Simulation summary

Within DFT-LDA, cubic Pb2TiSnO6 (lead titanium tin oxide) [Fm-3m] is found to have a cell volume per atom of 12.6 Å³/atom.
Within GGA-PBEsol, the (110) surface of CoCuAl [F-43m] (9.7 Å film) is found to have a vacuum work function of 4.49 eV.
rhombohedral GeSiCSn [R3m] was studied in PET-OMAD-S (machine-learned potential), where its cell volume per atom equals 18.3 Å³/atom.
Within r2SCAN meta-GGA, the (11-20) facet of trigonal SnSi3 (tin silicide) [P3m1] (H-terminated 8.1 Å slab) is found to have a calculated smallest direct gap of 2.165 eV.
A neutral N monovacancy (v_N) (next to 2 Nb and 4 V) in triclinic V2Nb2CN3 [P1] (32-atom host supercell, chemical potentials taken from the elemental phases) was studied in MACE-MPA-0 (machine-learned potential), where its defect formation energy equals 1.14 eV.
Within WC, a neutral Cu-on-P antisite (CuP) in orthorhombic Cu3PS4 [Pmn2_1] (32-atom host supercell, chemical potentials taken from the elemental phases) (remark: doubtful: it includes the strain energy of another functional's geometry) is found to have a defect formation energy of 1.61 eV.
The (11-20) surface of MgZnO2 [P3m1] (9.8 Å film) was studied in optB86b-vdW, where its E_vac − E_CBM equals 3.78 eV.
Within r2SCAN meta-GGA, Si-site In (InSi) (site 2 of 2) in monoclinic Ge3Si3N8 [C2] (1-in-6 replacement) is found to have a lattice constant a of 9.598 Å, a lattice parameter b of 6.679 Å, a unit-cell parameter c of 6.777 Å, an average distance from the impurity site to the 4 nearest atoms of 2.079 Å and a change in average atomic volume of 4.880 %.